DFT results

According to r2SCAN+rVV10, Cd₃TeS₂ (space group Fdd2) has a density of 5.25 g/cm³, an energy above competing phases of 23 meV/atom and a cohesive energy of 2.78 eV/atom.
At the r2SCAN+U level, copper(I) vanadate (space group I-42m) shows a density of 5.40 g/cm³ and an energy above competing phases of 7 meV/atom.
At the DFT (r2SCAN) level, ZrMnP (space group Pnma) shows a density of 6.62 g/cm³, an energy above competing phases of -58 meV/atom, a cohesive energy of 5.20 eV/atom and a states at Fermi level of 0.27 per eV per atom.
According to r2SCAN+rVV10, dicalcium pyrophosphate (space group C2/c) has a density of 2.97 g/cm³, an energy above competing phases of 29 meV/atom and a cohesive energy of 5.89 eV/atom. As measured, Ca2P2O7 (phase not stated) has a density of 3.09 g/cm³ (288 to 298 K).
According to DFT (r2SCAN), Ba₂₃Sr₆CuO₃₀ (space group P1) has a density of 5.75 g/cm³, an energy above competing phases of 42 meV/atom and a cohesive energy of 5.15 eV/atom.
According to r2SCAN+rVV10, NaCuSnTe₂ (space group Pnma) has a density of 5.29 g/cm³ and a cohesive energy of 3.16 eV/atom.
At the r2SCAN+rVV10 level, ordered Ga₀.₂₅Al₀.₇₅As (space group P-43m) shows a density of 4.12 g/cm³, an energy above competing phases of 3 meV/atom and a cohesive energy of 3.88 eV/atom.
According to DFT (r2SCAN), ordered In₀.₂Al₀.₈P (space group Cmc2₁) has a density of 2.92 g/cm³, an energy above competing phases of 8 meV/atom and a cohesive energy of 4.03 eV/atom.
At the DFT (r2SCAN) level, HoAgO2 (space group P63/mmc) shows a density of 7.82 g/cm³.
According to DFT (r2SCAN), Li₃As₄O₁₂ (space group P-1) has a density of 4.58 g/cm³, an energy above competing phases of 94 meV/atom and a cohesive energy of 4.13 eV/atom.
At the hybrid DFT (HSE06) level, Ca₇La₁₆BeSn₈O₄₈ (space group P1) shows a density of 6.12 g/cm³ and an energy above competing phases of 52 meV/atom.
According to DFT (r2SCAN), SrScHf₂N₄ (space group C2/m) has a density of 8.78 g/cm³, an energy above competing phases of 88 meV/atom, a cohesive energy of 6.49 eV/atom and a states at Fermi level of 0.18 per eV per atom.
According to r2SCAN+D4, Bi₃Sb₂I₂F₁₃ (space group Cc) has a density of 6.60 g/cm³ and an energy above competing phases of 32 meV/atom.
At the DFT (r2SCAN) level, NaY₁₁C₆ (space group Cm) shows a density of 4.23 g/cm³, an energy above competing phases of 89 meV/atom, a cohesive energy of 5.43 eV/atom and a states at Fermi level of 0.39 per eV per atom.
According to DFT (r2SCAN), CuAg3Au2 (space group C2/m) has a density of 13.14 g/cm³, an energy above competing phases of 42 meV/atom, a cohesive energy of 3.23 eV/atom and a states at Fermi level of 0.26 per eV per atom.
At the DFT (r2SCAN) level, PbAl2O4 (space group Cmcm) shows a density of 5.62 g/cm³ and a cohesive energy of 5.72 eV/atom. In the lab, PbAl2O4 (P21) shows a density of 5640 kg/m³.